First-principles data

Compound, Symmetry, System, Theory, Remark, Result
Sr3Ba3Se2Te4, "C2, No. 5", -, DFT (PBEsol), -, mean electronic relative permittivity 6.009; long-wavelength refractive index (mean over directions) 2.451
KIBr2, "P6_3/mmc, No. 194", -, HSE06 hybrid DFT, -, calculated band gap 2.93 eV
CuCdI3, C2/m, -, rVV10, -, volume 33.7 Å³ per atom
Al3Ga2InP6, "P-4m2, No. 115", at 0.5 GPa, r2SCAN meta-GGA, -, change in volume -0.579 %
VPtTe4, P-3m1, -, r2SCAN+SOC, -, "density of states within about 0.2 eV of the Fermi level 0.622 states/eV per atom; largest spin moment on one atom 2.024 μB; largest orbital moment on one atom, in size 0.086 μB"
ZnPt2ScCa, "I-4m2, No. 119", -, DFT (PBEsol), without LO-TO splitting, top optical phonon 260 cm⁻¹
CdBaS2O8, "R-3, No. 148", -, MACE-MPA-0 (machine-learned potential), -, energy of formation -1.97 eV per atom
InHg2AgS4, "Cm, No. 8", -, DFT (PBEsol), -, energy of formation -0.30 eV per atom